Simulation summary

Crystal; Symmetry; System; Theory; Result
MgCuZnO₃; No. 156; (112̄0) surface, 6.4 Å thick layer; PBEsol; "N(E) within ~0.2 eV of EF 0.427 states/eV per atom; spin polarization around the Fermi energy -65.47 %; maximum local spin moment 0.545 μ_B"
Hf₄Nb₂C₃N₃; No. 6; neutral niobium-site vacancy (V_Nb) (next to 4 C and 2 N), 24-atom cell, chemical potentials of the pure elements; SevenNet-l3i5 (machine-learned potential); energy of formation 3.99 eV